[rMS-RPBEl] Sr5SSe4 in No. 139 (remark: doubtful: it includes the strain energy of another functional's geometry): E_form = -2.08 eV per atom
[r²SCAN] ScRu2CoGa4 in R-3m: unit-cell edge length a = 4.245 Å, length of lattice vector c = 21.66 Å
[SevenNet-l3i5 (machine-learned potential)] GaAl7Zn4Cu8 in No. 42: Hill-averaged shear modulus GH = 27.86 GPa, E_Hill = 76.70 GPa, highest Gamma-point phonon wavenumber of the calculated cell = 337.7 1/cm, E_mix (ref. Cu2ZnAl2 and Cu2ZnGa2, both Pmmn) = -4.425 meV atom⁻¹, ν (Hill average) = 0.376, polycrystalline P-wave velocity = 4.936 km s⁻¹
[r2SCAN+D3(BJ)-ATM] Zn4Pd2Y in No. 136, (100)-oriented surface, 7.3 Å slab: work function φ = 4.08 eV